DD-RSH-CAM predicts that a Sr dopant on a Pb site in tetragonal PbTiO3 has a minimum Sr–O interatomic distance in charge state 0 of 2.56 Å and a Δr(Sr) from the lattice site, q = 0 of 0.13 Å.

HSE06 band edges on the r2SCAN+rVV10 line-up gives FE Hf0.5Zr0.5O2(111) (Pca2_1) between (111)-oriented iridium plates with no voltage across them (6 cation planes thick, ordered alloy, fcc Ir strained to fit the film, abrupt single-domain model, polarization counted from cubic fluorite, with 1/2 F added for each outermost cation at its top interface, polarized away from the top interface) (remark: this method missed its lab check) an electron barrier height for polarization directed away from the interface of 2.77 eV, an electron injection barrier at the electrode to which the polarization points of 2.75 eV, a hole Schottky barrier height with polarization pointing away from the interface of 2.96 eV and a hole barrier height for polarization directed toward the interface of 2.99 eV.

HSE predicts that interstitial Cu in Mg3CdTe4 (space group P-43m) (an ordered alloy) (remark: a lower state may be missing; spin-orbit coupling matters here, and is left out; less sure for a partly filled d or f shell; the host's gap may be too narrow; this method missed its lab check) has a (1+/1−) level relative to the valence band maximum of 2.51 eV and a (1+/1−) level's depth below the conduction band minimum of 0.24 eV.

optB88-vdW on rev-vdW-DF2 geometries gives an ordered monolayer of the amine C4H11N (R-NH2 → RNH2*, R = butyl) on uncoated rutile-phase SnO2(110) (packing density 3.11 molecules/nm², 2 per supercell) (remark: this kind of calculation missed its lab check; sensitive to the slab's thickness; such changes were mostly too negative) a work function change upon coating (vacuum level shift, no band bending) of -2.41 eV.

r²SCAN predicts that ZnO (space group P63mc, hexagonal) (wurtzite phase, under negative hydrostatic pressure) has a lowest phonon frequency at 10% mean linear strain (small-supercell wavevectors, translational modes excluded, negative if imaginary) of 2.02 THz.

LAK on r2SCAN geometries predicts that Si-substituted AlAs (F-43m, 3.12% Si occupancy on the As site, 6.8×10²⁰ cm⁻³) (periodic dopants in charge state q = 0, undoped lattice parameters from r2SCAN, w/o SOC) (remark: not checked against measurements) has an impurity potential seen by holes 0.17 eV from E_V at a crystal momentum transfer of 0.55 Å⁻¹ (rms matrix element × V_cell) of 100 eV Å³.

ωB97X-D3(BJ) predicts that gaseous Ti(CH2CHCH2)Cl3 has a permanent electric dipole moment (μ) of 4.35 D.

RPBE on r2SCAN geometries predicts that Be solute atom at an Os lattice site near the I2 SF on (0001) of Os (space group P63/mmc, hexagonal) (remark: not checked against measurements; the reference site may not be converged) has an E_seg at the site nearest the fault plane, negative for binding of -0.266 eV.